| compound | symmetry | case | theory | electron-phonon coupling λ |
|---|---|---|---|---|
| Ca$_2$Rh$_3$In | R$\bar{3}$m | - | linear response in PBEsol | 0.48 |
| NdZn$_2$Al$_2$ | I4/mmm | - | linear response in r2SCAN | 0.26 |
| Sc$_3$Zr$_2$Mo$_4$C$_9$ | R$\bar{3}$m | spin-orbit: if heavy | linear response in r2SCAN | 1.26 |
| YSc2Zr2N5 | R-3m | spin-orbit: if heavy | linear response in r2SCAN | 0.42 |
| HfTa$_2$Nb$_5$ | P4/mmm | - | linear response in r2SCAN | 1.66 |
| Na$_3$C$_4$S | Immm | - | linear response in r2SCAN | 0.71 |
| Sc$_3$O$_2$N | P$\bar{3}$m1 | - | linear response in r2SCAN | 0.60 |
| TaMo$_2$S$_6$ | P6$_3$/mcm | - | linear response in PBEsol | 0.39 |
| NdZn$_2$Ge$_2$ | I4/mmm | - | linear response in r2SCAN | 0.84 |
| Ti2Nb2In | P4/nmm | - | linear response in r2SCAN | 0.87 |
| Ti$_4$ZnSi$_2$B$_4$ | Cmmm | - | linear response in r2SCAN | 0.33 |
| Sc$_3$O$_2$S$_2$ | C2/m | - | linear response in r2SCAN | 0.57 |
| Ni$_2$AlSi | Fm$\bar{3}$m | - | linear response in r2SCAN | 0.38 |
| Zn$_3$GaAl$_3$ | R$\bar{3}$ | spin-orbit: if heavy | linear response in r2SCAN | 0.58 |
| LaCuSi$_2$ | Cmcm | - | linear response in r2SCAN | 0.39 |
| Ti$_2$TaS$_6$ | P$\bar{3}$1m | - | linear response in r2SCAN | 0.48 |